* zinc(II) selenide, Mn in an interstitial position (Mn_i): r2SCAN QTAIM charge of the Mn atom with the defect in the +2 charge state 1.08 e, QTAIM charge of the Mn atom with the defect in the +1 charge state 0.82 e